First-principles data

formula	space group	system	functional	result
Y₆SbP₂S₃	P1̄	C_S center (site 2 of 2), sublattice concentration 1/9	PBEsol	substitution energy 3.84 eV
MnP-type SnPd	-	(110) slab, d_slab = 6.6 Å	PBEsol	work function Φ 4.41 eV